Computed values

Crystal; Space group; System; Method; Remark; Result
La4Ag2PbGa; R-3m; -; BEEF-vdW; -; DOS within ~0.2 eV of E_F 1.044 states/eV per atom
K4CuP2; R-3m; -; PBEsol; -; "DOS within ~0.2 eV of E_F 0.552 states/eV per atom; spin polarization ratio near the Fermi energy -47.44 %; maximum local spin moment 0.154 μ_B"
TiRh; P4/mmm; +1.5% uniaxial strain along [001]; PBEsol; doubtful: the average over energy may be far from the value at the Fermi level itself, and can even change the other way; DOS within ~0.2 eV of E_F 1.222 states/eV per atom
Hf3VCo4; P4/mmm; -; HSEsol; -; "DOS within ~0.2 eV of E_F 0.304 states/eV per atom; spin polarization ratio near the Fermi energy 48.25 %; maximum local spin moment 1.646 μ_B"
C40 VSi2; P6222; +1% biaxial strain parallel to (11-20), zero out-of-plane strain; SCAN; -; DOS within ~0.2 eV of E_F 0.563 states/eV per atom
W2P3; C2/m; -; rev-vdW-DF2; -; DOS within ~0.2 eV of E_F 0.328 states/eV per atom
Sn3Ge2Si3; P3m1; at 2 GPa; r2SCAN+rVV10; -; DOS within ~0.2 eV of E_F 0.152 states/eV per atom
VGe2; P6222; -; HISS; -; "DOS within ~0.2 eV of E_F 0.383 states/eV per atom; total energy with respect to the MoSi2 structure type -61.77 meV/atom"